Computed values

We ran DD-PBE0 on HSE06 geometries on a vacancy on the Ga sublattice complexed with Fe at the Ga position in GaN (charge -3, spin 5/2, about C1 symmetry, nucleus: Ga with 4 N at 1.86 to 1.98 Å, 3.13 Å from the atom with the most spin) (remark: the isotropic part lacks core polarization) and found that its gallium-69 contact hyperfine constant is 19.4 MHz and its anisotropic part (A∥ − a_iso)/2 of the ⁶⁹Ga hyperfine interaction is 1.70 MHz.